Compound & Symmetry & System & Theory & Remark & Result \\
\hline
AsCl$_6$K$_2$Na & Fm-3m, #225 & external pressure of 1 GPa & r²SCAN & - & V/N 26 Å^3/atom \\
GeSi$_5$ & Imm2, #44 & - & GFN1-xTB (tight binding) & - & V/N 22 Å^3/atom \\
Al$_2$NP & R3m, #160 & ε_[1-100] = +0.8%, uniaxial & BLYP & - & V/N 16 Å^3/atom \\
AlBa$_2$O$_6$Ta & P4/mmm, #123 & applied [100]–[001] shear of +3.6% & r²SCAN & doubtful & reciprocal of the direction-averaged inverse hole effective mass 1.531 mₑ \\
AsGa$_2$P & Cm, #8 & +2% [001] uniaxial strain, lateral dimensions fixed & PBEsol & - & reciprocal of the direction-averaged inverse hole effective mass 0.156 mₑ; E$_{strain}$ 4.159 meV/atom; σ$_{uniaxial}$ (tensile > 0) 3.240 GPa \\
GaGe$_2$S$_5$Sb & P3m1, #156 & - & LDA & - & calculated minimum direct band gap 0.499 eV \\
Pb$_4$SeSnTe$_4$ & Imm2, #44 & - & GFN1-xTB (tight binding) & - & V/N 28 Å^3/atom \\
CdPO3 & R3 & - & SevenNet-l3i5 (machine-learned potential) & - & V/N 18 Å^3/atom \\
1T-Se$_2$Ta & - & (0001) in-plane biaxial strain of -2% & rev-vdW-DF2 & without LO-TO splitting & top zone-centre optical mode 270 cm^-1 \\
CSiTaW & C2/m, #12 & (001) in-plane biaxial strain of +2.4% & MACE-MPA-0 (machine-learned potential) & - & V/N 13 Å^3/atom \\
MoOs2Al & Fm-3m & on the lattice of MoFe2Al & MACE-MPA-0 (machine-learned potential) & without LO-TO splitting & top zone-centre optical mode 388 cm^-1 \\
Ru4IrCu3Al6 & Amm2 & +4.5% shear strain between [001] and [010] & LDA & - & calculated bandgap 0.0 eV \\